Q: What does DFT-r2SCAN give for tantalum niobium germanide (TaNb2Ge6) in C222, No. 21 (slab: large)?
A: The E_ads(H) − E_ads(Cl) (r2SCAN) is 1.71 eV.